CuAg31S16 (Amm2) was studied in HSEsol, where its calculated band gap with spin-orbit coupling equals 1.93 eV and its density equals 6.69 g/cm³.
Mg16Ge16AsN31 (P1) was studied in DFT-HSE06, where its calculated band gap with spin-orbit coupling equals 3.10 eV.
Within DFT-HSE06, Bi15YO24 (Pm) is found to have a calculated band gap with spin-orbit coupling of 2.44 eV.
Within DFT-HSE06, Zn9GeF20 (C2/m) is found to have a calculated band gap with spin-orbit coupling of 4.55 eV, a density of 4.75 g/cm³ and an energy above competing phases of 34 meV/atom.
Hf16Li32AsN31 (P3m1) was studied in DFT-HSE06, where its calculated band gap with spin-orbit coupling equals 2.44 eV.
TaPt5Mg5CuLa12O36 (P-1) was studied in DFT-HSE06, where its calculated band gap with spin-orbit coupling equals 2.22 eV.
Within DFT-HSE06, Mn3Y2Te3O18 (P321) is found to have a calculated band gap with spin-orbit coupling of 4.01 eV.
Within DFT-HSE06, Sc6Au7LuO14 (P6_3/m) is found to have a calculated band gap with spin-orbit coupling of 2.82 eV.
Cs16Ag7Bi8InBr48 (Fm-3m) was studied in HSEsol, where its calculated band gap with spin-orbit coupling equals 0.94 eV, its density equals 4.94 g/cm³ and its energy above competing phases equals 14 meV/atom.
Within r2SCANh, Al23Y11Ge2N36 (P1) is found to have a calculated band gap with spin-orbit coupling of 2.37 eV, a density of 4.20 g/cm³ and an energy above competing phases of 118 meV/atom.
Ca12Sb3(BO3)4As (P63/mmc) was studied in DFT-HSE06, where its calculated band gap with spin-orbit coupling equals 2.79 eV.
Within DFT-HSE06, Mg4SnGe11Se24 (P2) is found to have a calculated band gap with spin-orbit coupling of 1.56 eV.
Within DFT-HSE06, MgGa2SiB4O12 (R-3) is found to have a calculated band gap with spin-orbit coupling of 5.88 eV.